First-principles data

DFT (PBE) run on Pd2TeCl2 (space group Ibam) finished: magnetic moment per atom = 0.00 Bohr magnetons per atom
r2SCAN meta-GGA run on Lu2O(CO3)2 (space group P42/m) (remark: without LO-TO splitting) finished: ω_max(Γ) = 1601 1/cm
r2SCAN+rVV10 run on Li₄InI₅ (space group I4/m) finished: average electron effective mass = 0.37 m₀
rev-vdW-DF2 run on KMgRhF6 (space group P312) finished: enthalpy of formation = -2.62 eV per atom
HSE06 hybrid DFT run on LiAlTe₂ (space group I4̄2d) finished: V/N = 30.0 Å³/atom
r2SCAN+rVV10 run on Sr₃PbSe (space group Pm3̄m) finished: density ρ = 4.69 g/cm³, cohesive energy Ec = 3.45 eV per atom, density of states at the Fermi energy = 0.006 per eV per atom
r2SCAN meta-GGA run on LaNi₅Sb₃ (space group Pmm2) finished: maximum phonon frequency ω_max at the Gamma point (no NAC) = 249 1/cm, lowest optical phonon frequency = 74 1/cm, frequency of La vibrating in phase with its periodic images = 86 1/cm
r2SCAN meta-GGA run on LuAlF₆ (space group R3̄) finished: density ρ = 4.63 g/cm³, energy relative to competing phases = 29 meV/atom, cohesive energy Ec = 5.75 eV per atom